Calculated properties

Compound; Space group; Case; Functional; Remark; Result
EuNbO3; #221; -; DFT-PBEsol; doubtful; "N(E) within ~0.2 eV of EF 0.312 states/eV per atom; spin polarization around the Fermi energy 19.22 %"
SrCdOTe; #63; -; DFT-PBE; -; me* 0.09 mₑ
CaSrHf2O6; #123; -; SevenNet-0 (machine-learned potential); -; V/N 14.0 Å^3/atom
B2PN; -; two-dimensional (2D) nanosheet, uniaxial strain of +1.6% parallel to the shortest primitive vector, no Poisson relaxation; DFT-PBE; -; "average nearest-neighbor distance ⟨dNN⟩ 1.574 Å; thickness excluding van der Waals radii 0.000 Å; minimum distance from N to its nearest neighbors 1.460 Å; maximum distance from N to its first-shell neighbors 1.577 Å"
Cu2InGaO4; #187; -; DFT-PBE; -; bulk modulus K 130 GPa
VRu2NbO8; Pm; -; DFT-PBEsol; -; V/N 10.6 Å^3/atom
Li2BiNbO6; #146; uniaxial [0001] strain of +1.5%; DFT-PBEsol; -; V/N 11.1 Å^3/atom
Na2H2OTe; #6; -; DFT (LDA); -; V/N 16.5 Å^3/atom
Li2TaNbO6; #148; 4 GPa; PET-OMat-S+D3(BJ) (machine-learned potential); -; V/N 10.4 Å^3/atom
Ge2Sc2S2Te3; #8; -; DFT-r2SCAN; -; E_f -0.88 eV atom⁻¹
K4CdAs2; #166; -; PET-MAD-S 1.6 (machine-learned potential); -; "G_Hill 6.67 GPa; Young's modulus (Voigt–Reuss–Hill average) 17.63 GPa; elastic stiffness constant C11 29.36 GPa; elastic stiffness constant C12 10.54 GPa; elastic stiffness constant C13 7.29 GPa; elastic stiffness constant C33 39.91 GPa"
Cu2ScGaO4; P-31m; -; MACE-MPA-0 (machine-learned potential); -; "G_Hill 47.25 GPa; Young's modulus (Voigt–Reuss–Hill average) 126.6 GPa; maximum phonon frequency at Γ (simulation cell) 702.2 cm-1; relative energy vs. P-3m1 ordering 8.221 meV atom⁻¹"